DFT results

Crystal	Space group	Functional	Optical index n	Birefringence Δn	experimental value
KAgBr₂	No. 123	r2SCAN, of the electrons alone	1.922	0.011	-
Cs₂TlGaF₆	No. 225	r2SCAN, of the electrons alone, at long wavelengths	1.600	0.000	-
LiRaCl3	R-3c	r2SCAN, of the electrons alone, at long wavelengths	1.766	0.005	-
bixbyite Sc₂O₃	-	r2SCAN, of the electrons alone, at long wavelengths	2.064	0.000	refractive index = 1.994 (at 589 nm)
Cs₂NaAlSb₂	No. 72	r2SCAN, of the electrons alone, at long wavelengths	2.555	0.442	-
Na₂Sr(CO₃)₂	No. 1	r2SCAN, of the electrons alone, at long wavelengths	1.539	0.140	-
Cd₃BeTe₄	No. 215	r2SCAN, of the electrons alone	2.728	0.000	-
RbTaB2O6	Pmn21	r2SCAN, of the electrons alone, at long wavelengths	1.757	0.022	-
Li₄(BH₄)Cl₃	No. 185	r2SCAN, of the electrons alone, at long wavelengths	1.556	0.008	-
MgCdGeSe4	Pnma	r2SCAN, of the electrons alone, at long wavelengths	2.586	0.203	-
Nb3O7Cl	Pnma	r2SCAN, of the electrons alone, at long wavelengths	2.254	0.182	-
aluminogermanate sodalite Na₄Al₃Ge₃O₁₂Cl	-	r2SCAN, of the electrons alone, at long wavelengths	1.527	0.000	-